Simulation summary

Crystal, Symmetry, Case, Functional, Remark, Result
B2 IrAl, Pm-3m, -, PBE, doubtful, mean density of states in a window of roughly ±0.2 eV centred on EF 0.240 states/eV per atom
tetragonal ZrCuSn2, P4/nmm, -, PBEsol, -, K0 105 GPa
monoclinic Mg2Zn2STe3, Cm, -, PBEsol, without LO-TO splitting, highest phonon wavenumber at q = 0 (without LO–TO splitting) 342 cm^-1
monoclinic ScAl2In3N6(010) surface, C2/m, 9.4-Å-thick slab, vdW-DF2, doubtful: it includes the strain energy of another functional's geometry, surface energy γ 1.52 J/m2